{"compound": "monoclinic gallium sesquioxide", "system": "Os substituting for Ga (Os_Ga), charge +1, spin 1, on the Ga site with 6 O at a mean 2.00 Å, about Cs symmetry, nucleus: Ga with 6 O at 1.92 to 2.09 Å, 3.11 Å from the atom with the most spin, mean of 2 alike", "method": "PBEsol on HSE06 geometries", "remark": "the isotropic part lacks core polarization", "gallium-69 contact hyperfine constant [MHz]": -23.6, "⁶⁹Ga anisotropic hyperfine parameter b (A∥ = a + 2b) [MHz]": 0.42}
{"compound": "cubic gallium monoarsenide", "system": "As–Te defect pair (As_Ga–Te_As), charge 0, spin 1/2, about C3v symmetry, nucleus: Ga with 4 As at 2.44 to 2.45 Å, 7.13 Å from the atom with the most spin, mean of 3 alike", "method": "DFT-HSE06", "remark": "rough, as it's sensitive to the k-mesh; the isotropic part lacks core polarization", "gallium-69 contact hyperfine constant [MHz]": 28.8, "⁶⁹Ga anisotropic hyperfine parameter b (A∥ = a + 2b) [MHz]": 1.47}
{"compound": "wurtzite GaN", "space_group": "P63mc", "system": "F on N's site next to F on N's site, charge +1, spin 1/2, about C1 symmetry, nucleus: Ga with 3 N at 1.93 to 1.96 Å, 3.09 Å from the atom with the most spin", "method": "DFT-HSE06", "remark": "this charge is never the stable one; the isotropic part lacks core polarization", "gallium-69 contact hyperfine constant [MHz]": 535, "⁶⁹Ga anisotropic hyperfine parameter b (A∥ = a + 2b) [MHz]": 29.1}